Calculated properties

Compound; Method; Remark; E_segr vs the solute in its ground-state site in bulk Ir (<0 = bound) [eV]
Zn diffusion along the Σ11 [1-10] symmetric tilt boundary with a (113) boundary plane in fcc Ir; PBEsol; the same calculation in r2SCAN missed its lab check; -0.26